Computed values

RPBE-D3//r²SCAN+rVV10 gives AlMe2Cl adsorbed on AlN(0001), with three F for every four top Al atoms (coverage 1.00 per nm², reacted: split into AlC2H6 (on Al and F) and Cl (on Al), 1 Al-Cl bond opened) (remark: not checked against measurements; the slab has an unscreened polarization field; counts from the monomer, though the vapour can be largely dimers; other products may be lower) a reactive adsorption energy from the gas (negative if exothermic) of -3.31 eV. HSE predicts that a Pt_{Si} center in 4H-SiC (on the hexagonal site of Si, net spin 1 μB at charge +1 and 2 μB at charge 0) (remark: the spin is unsure; from an extrapolated curve; such barriers missed their lab check, and real ones can be far lower) has a classical capture barrier from the configuration-coordinate curves (electron capture at charge +1) of 2.34 eV and a classical capture barrier from the configuration-coordinate curves (hole capture at charge 0) of 0.72 eV. LDA predicts that the polar Pca2₁ phase of Hf0.5Zr0.5O2 with 18.8 cat.% Yb and compensating vacancies on 4.69% of O sites (stress-free, one quasi-random Hf13Zr13Yb6O61 cell) (remark: the polar phase is strongly distorted) has a mean static permittivity (at fixed strain) of 26.8, a static permittivity along the long axis a (at fixed strain) of 21.3, a static permittivity along b (at fixed strain) of 25.1 and a static permittivity along the polar axis c (at fixed strain) of 34.0. RPBE//rev-vdW-DF2 gives the reaction IrO(MeCp)* → IrO* + (MeCp)* on Ir(111) (remark: the path may rise further; only an estimate, as no saddle converged) an activation barrier from the adsorbed reactant of 0.61 eV. rev-vdW-DF2 on r²SCAN+rVV10 geometries gives single Ta atom on Se-deficient freestanding monolayer 1T-PtSe2, one Se atom removed from the top surface (remark: the same calculation in r2SCAN+rVV10 missed its lab check; a lower state that displaces an atom of the sheet isn't counted; a site away from the opening is lower) a binding energy (at its deepest site, against the free atom, positive if bound) of 7.56 eV. CCSD(T)//ωB97X-D3(BJ) gives gaseous TaOCl2 (name: dichlorooxotantalum) (remark: not checked against measurements) a vertical ionization energy of 9.10 eV, an adiabatic ionization energy of 8.68 eV, a vertical electron affinity of 1.92 eV, an adiabatic electron affinity of 2.01 eV and an anion vertical detachment energy of 2.06 eV. r²SCAN+rVV10//rev-vdW-DF2 predicts that the NiSi(010) surface step SiH2I(ad) → SiHI(ad) + H(ad) (Ni/Si-terminated, cell edges b < a < c) (remark: not checked against measurements) has a reaction energy (each species adsorbed separately) of -0.87 eV. r²SCAN on r²SCAN+rVV10 geometries gives a C atom (bonded to H, O and 2 C) of intact adsorbed AlMe2(OiPr) on amorphous InGaZnO4 with 6.9 OH per nm² (coverage 0.86 per nm²) (remark: one small patch, and a learned potential made the glass; the surface is metastable, as it has a lower form; a bond of the surface opens) a Bader charge of C (ground state) of 0.48 e, a Bader charge of C (with the core hole, counting its charge) of -0.56 e and an adsorbate's gain of Bader electrons with the core hole (which overstates the charge transfer) of 0.13.